Computed values

formula & space group & theory & remark & mean atomic volume [Å^3/atom] \\
\hline
C₂SnTi₆Tl & Fm3̄m & MACE-MPA-0 (machine-learned potential) & - & 15.0 \\
Hg₃Sr & P6₃/mmc & PET-OMat-S (machine-learned potential) & - & 28.5 \\
Al₂IrV & Fm3̄m & PBEsol & - & 13.8 \\
LiBaBiCl6 & P312 & PBEsol & - & 29.1 \\
YInSn & P3m1 & PBEsol & - & 26.0 \\
GeSe₂Te₃Y₆ & C2/m & PBEsol & - & 25.9 \\
Nb₅Ta₄Ti & P4/mmm & PBEsol & - & 17.5 \\
B₄CaV & P6/mmm & PBEsol & - & 9.5 \\
ThZrTiO6 & Cm & HSE06 & - & 13.7 \\
Co₃FeNi₃ & I4mm & SevenNet-0 (machine-learned potential) & - & 10.9 \\
ordered InSe₁.₂₅S₀.₇₅ & Cm & HSE06+D3(BJ) & - & 23.6 \\
ZrCoHg & P-62m & MACE-MPA-0 (machine-learned potential) & - & 17.6 \\
CuSnZr & Pnma & r2SCAN & - & 18.7 \\
ordered Sn₀.₅Si₁.₅GeC & P3m1 & r2SCAN & - & 17.0 \\
CoFeNi₄ & Pmm2 & PET-OMat-S (machine-learned potential) & - & 10.9 \\
CFeRu₂Ti & C2/m & PET-OMat-S (machine-learned potential) & - & 12.2 \\
MoO₆Sc₂ & I4̄2m & PET-OMAD-S (machine-learned potential) & - & 12.0 \\
MgNiSc & P6̄2m & MACE-MPA-0 (machine-learned potential) & - & 17.9 \\
TiWCr2N2 & P4mm & r2SCAN+rVV10 & - & 10.3 \\
In₃Mg₃Pd₂Ru & P6̄2m & r2SCAN & - & 18.5 \\
LaNbO₈TaY & C2 & SevenNet-0 (machine-learned potential) & - & 13.4 \\
ordered YTa₀.₅Nb₀.₅N₂O & C2 & r2SCAN & - & 12.5 \\
MoSi₆Zr₂ & C222 & PET-OMat-S (machine-learned potential) & - & 15.5 \\
LiLuTe2 & R-3m & PET-OMat-S+D3(BJ) (machine-learned potential) & - & 26.2 \\
BeCdSe₂ & Pmn2₁ & HSE06 & - & 22.2 \\
Co₄HfNb₂V₅ & I4/mmm & r2SCAN & doubtful & 14.1 \\
Cl₆CsV & C2/m & HSE06 & - & 33.5 \\
BCo₆GeSi & P6̄ & PBEsol & - & 10.1 \\
ordered ZrSe₁.₇₅S₀.₂₅ & R3m & GFN1-xTB (tight binding) & - & 26.1 \\
AgF₆K & R3̄m & PBEsol & - & 15.1 \\
InOPZn & Pmc2₁ & r2SCAN & - & 17.8 \\
Bi₂Sb₂Sc₂Te₉ & Cm & MACE-MPA-0+D3(BJ) (machine-learned potential) & - & 31.6 \\